With r2SCAN+rVV10, we obtain for a free-standing (100) slab of antipolar orthorhombic (Pbca) HfO$_2$ with 3 cation layers (indexed on a 10.0 × 5.2 × 5.0 Å cell, bare) (remark: not checked against measurements; it may have no barrier to the lower form; only metastable; the k-mesh can miss a band edge) an EA (bulk band edge, higher-vacuum-level surface) of 3.17 eV and an electron affinity from the bulk CBM at the surface with the lower vacuum level of 2.92 eV.
With HSE06-D3//r2SCAN+rVV10, we obtain for atomic Cl adsorbed on hydroxylated wurtzite ZnO(10-10), with 3.0 terminal OH, 3.0 bridging OH and 3.0 H2O per nm² (coverage 0.75 per nm²) (remark: not checked against measurements) an energy of adsorption, negative when adsorption is favorable of -0.96 eV and an E(adsorbate/surface) − E(surface) − ½E(Cl$_2$) of 0.36 eV.
Calculations on SiO adsorbed on Mo(111) with r2SCAN+rVV10//rev-vdW-DF2 (remark: the same calculation in rev-vdW-DF2 missed its lab check on binding energies) yield a harmonic ΔG$_{ads}$ at 200 °C, 10 Pa of -3.49 eV, a harmonic ΔG$_{ads}$ at 300 °C, 10 Pa of -3.24 eV and a harmonic ΔG$_{ads}$ at 400 °C, 10 Pa of -3.00 eV.
Calculations on the Si + Cr system (two neutral atoms in free space) (lowest electronic state found, head-on collision, by centre-of-mass energy) with scalar-relativistic ωB97M-V (remark: not checked against measurements) yield a distance of closest approach at 1000 eV of 0.443 Å and a distance of closest approach at 3000 eV of 0.2915 Å.
With r2SCAN+rVV10, we obtain for NbCl$_5$ adsorbed on clean Si(100)-(2×2), primitive cell, buckled dimers (coverage 0.85 per nm², intact) (remark: the gap nearly closes, so it's sensitive to the cell and method; at best metastable, as a reacted form is lower in r2SCAN+rVV10) a sum of the net atomic Bader charges over the adsorbate of -2.16 e, a ΔE$_{vac}$ on adsorption of 0.62 eV and an unsigned net spin moment of the adsorbate by Hirshfeld population analysis of 2.57 μB.
With transition-state theory on HSE06-D3(BJ)//r2SCAN+rVV10, we obtain for RuO4 adsorbed on a full inhibitor layer of acetic acid (bound by AcOH + NH2* → C2H3O2* + NH3; 4.3 per nm²), less one molecule per cell, on amorphous Si$_3$N$_4$ surface with 4.3 NH$_2$ nm⁻² and 4.3 NH nm⁻² (1.16 nm² cell, gas at 10 Pa) (remark: not checked against measurements; one patch of a glass that a learned potential made; the slab has a lower form; with estimated vibrations) a log10(equilibrium coverage) of the molecularly adsorbed species at 250 °C, as a fraction of sites and with reactions neglected of -6.2.
With r2SCAN-D4/SMD//B3LYP-D4, we obtain for the reaction in water in which HO$_2$⁻ retains its O–O bond while cleaving the Zr–O bond of a Zr(OH)$_3$-OZr(OH)$_3$ cluster used to model ZrO$_2$ (3 further explicit waters, etchant at 1 mol/L, a path on which the metal first binds the new group) (remark: this method missed its lab check; the change with temperature is unreliable; the metal has fewer neighbors than in many solids, so may react far more easily than its film; the metal may hold too few waters; ωB97M-V's barriers on metals are below measured ones; forms with a further bridge, which can be much lower, were left out) a lg(k/s⁻¹) per bond from Eyring theory at 80 °C and c(etchant) = 1 mol/L of 6.0.
Calculations on gaseous Ti(NCO)4⁺ (doublet, cation of: tetrakis(isocyanato)titanium) with ωB97X-D3(BJ) yield a minimum center–ligand bond length r(Ti–N) of 1.821 Å, a longest Ti(center)–N(ligand) distance of 2.079 Å, a minimum bond angle θ(N–Ti–N) of 97 degrees and a largest nitrogen–titanium–nitrogen bond angle of 114 degrees.
Calculations on the band of the bend of CH bonded to two C and Hf (the 2nd highest in wavenumber of 8 such; one mode per cell) at the reacting site after the step O-H* + Hf(MeCp)2Me(OMe) → O-Hf(MeCp)2(OMe)* + CH4 on hydroxylated α-Al$_2$O$_3$(0001) surface with 15.3 bridging OH groups per nm² (1.4 nm² cell) with r2SCAN+rVV10 (remark: the product may have lower forms) yield a fraction of the band's vibrational character from the assigned motion of 78 %.
With rev-vdW-DF2, we obtain for acetic acid on clean Ir(111) (coverage 0.98 per nm², intact) a shortest bond length between an O atom of the adsorbate and an Ir atom of the surface of 2.16 Å.
With transition-state theory on RPBE//r2SCAN+rVV10, we obtain for the reaction Al (adatom) + Si (top layer) → Al (top layer) + Si (adatom) (an adatom's exchange into the top layer) on clean Si(001)-2×1, strained by −1.5% in its plane (2.29 nm² cell) (remark: not checked against measurements; a lower path may exist) a common logarithm of the reaction rate constant over the barrier (s⁻¹) at T = 400 °C of 2.4, a common logarithm of the reaction rate constant over the barrier (s⁻¹) at T = 600 °C of 4.9, a common logarithm of the reaction rate constant over the barrier (s⁻¹) at T = 800 °C of 6.4 and a common logarithm of the reaction rate constant over the barrier (s⁻¹) at T = 1000 °C of 7.4.
Calculations on thermal ALD of Ru on Ru(0001) from Ru(C6H6)(chd), then CH3OH (doses: 10 Pa for 2 s then 100 Pa for 10 s, with 5 s purges, chd: 1,3-cyclohexadiene) with a mean-field microkinetic model on r2SCAN+rVV10//rev-vdW-DF2 (worse than guessing on published processes) (remark: this model missed its lab check; the model has no sink for the precursor's carbon, so any that stays limits growth; no growth of Ru, with solid C favoured; that may be false, as this functional puts deposition too far uphill) yield a net Ru growth per cycle at 300 °C of 0.00 atoms/nm² and a net Ru growth per cycle at 400 °C of 0.00 atoms/nm².
Calculations on an Pt(100) substrate with a pseudomorphic V coating with rev-vdW-DF2 (remark: the same calculation in r2SCAN+rVV10 missed its lab check on wetting; the program warned about an electronic state) yield an adsorption energy per atom of the first monolayer, free-atom reference (positive = exothermic) of 5.65 eV.
With r²SCAN, we obtain for interstitial O neighboring substitutional N in diamond-cubic germanium (space group Fd-3m) (at the measured lattice, charge -1, atom: O with 2 Ge at 1.77 to 1.81 Å, part of the defect) a ground-state partial charge on oxygen from Bader analysis of -1.21 e.
Calculations on C15 MgCu$_2$ with r²SCAN (remark: not checked against measurements) yield a ρ₀λ product (constant mean free path approximation) of 8.01 ×10⁻¹⁶ Ω m².
Calculations on the reaction [C7H17NO2Si]H* + Hf(NMe2)4 → [C7H17NO2Si]Hf(NMe2)3* + HNMe2 (Hf(NMe2)4 = tetrakis(dimethylamido)hafnium) at a full inhibitor layer of (3-aminopropyl)triethoxysilane (bound by APTES + H* → SiC7H18NO2* + C2H6O; 1.4 per nm²), less one molecule per cell, on amorphous SiO$_2$ surface bearing 4.1 OH groups per nm² (1.45 nm² cell) with rev-vdW-DF2//r2SCAN+rVV10 (remark: not checked against measurements; one patch of a glass that a learned potential made; other bonds change too; the slab has a lower form) yield a reaction energy to the adsorbed products, relative to the separated reactants of -0.70 eV and a reaction energy including product desorption, relative to the separated reactants of -0.04 eV.